Simulation summary

r²SCAN gives the fluorine–fluorine complex (F<sub>O</sub>–F<sub>O</sub>) in α-quartz germania (q = 0) an atoms-in-molecules (AIM) charge of one germanium atom 4.5 Å from the defect's center of 2.53 e and an O Bader charge averaged over 2 atoms located 4.8 Å from the center of the defect of -1.25 e.

r²SCAN on r²SCAN+rVV10 geometries predicts that a surface Ge atom (bonded to H and 2 Ge, and to O of the adsorbate; 1.5 Å below the adsorbate-free surface's top heavy atom) beside reacted O2 (inserted into a surface Ge-Ge bond) on Ge(100)-(2×1), with one OH and one H on each dimer, and every OH on the same side of the row (coverage 0.78 per nm²) (remark: other products may be lower) has a ground-state QTAIM charge of Ge of 0.90 e and a final-state Bader charge of Ge, including the core-hole charge of 0.75 e.

r²SCAN predicts that an Ge atom dissolved interstitially in amorphous Ni<sub>50</sub>Ta<sub>50</sub> (geometry-optimized from the largest cavities, site average) (remark: a learned potential made the glass) has a Bader charge of Ge at its equilibrium site of -0.74 e, a V<sub>Bader</sub>(Ge) at the energy minimum of 16.1 Å³, a Ge magnetic moment at the energy minimum of 0 Bohr magnetons and a distance from Ge to its nearest neighbor at rest of 2.36 Å.

r²SCAN gives a substitutional germanium impurity at the boron site (Ge<sub>B</sub>) in niobium diboride (space group No. 191) a Bader charge on Ge of -0.62 e, a Ge site moment, m(Ge) of 0 Bohr magnetons, a relaxation volume of 11.7 Å³, a d<sub>min</sub>(Ge-B) of 1.98 Å and a d<sub>min</sub>(Ge-Nb) of 2.57 Å.

r²SCAN predicts that an added Ge atom in vanadium nitride (space group No. 187) (kick-out configuration on an N site) has a Bader charge on Ge of -0.16 e, a Ge site moment, m(Ge) of 0 Bohr magnetons, a relaxation volume of 22.1 Å³, a d<sub>min</sub>(Ge-N) of 1.82 Å and a d<sub>min</sub>(Ge-V) of 2.24 Å.

r²SCAN gives the germanium–nitrogen complex (Ge<sub>Zr</sub>–N<sub>O</sub>) in baddeleyite (zirconium dioxide) (charge +3, on the O site with 3 Zr at 2.05 to 2.16 Å, atom: Ge with 4 O at 1.82 to 1.90 Å and 1 N at 1.89 Å, part of the defect) a Ge Bader charge q (ground state) of 2.39 e.

r²SCAN gives diffusion of interstitial germanium in hafnium carbide (space group No. 225) a Bader charge on Ge in the most stable configuration of -0.89 e, a Ge magnetic moment in the lowest-energy configuration of 0 Bohr magnetons, a ΔV<sub>rel</sub> (ground state) of 19.7 Å³, a d<sub>min</sub>(Ge-C) in the lowest-energy configuration of 2.07 Å and a d<sub>min</sub>(Ge-Hf) in the lowest-energy configuration of 2.51 Å.

r²SCAN predicts that an extra Ge atom in porous organosilicate glass (SiCOH) with two methyl groups to three Si (charge +1, mean over cells' lowest sites) (remark: the glass is a bond-switching model) has a Bader charge on the Ge atom of 0.76 e and a M<sub>tot</sub> of 1 Bohr magnetons.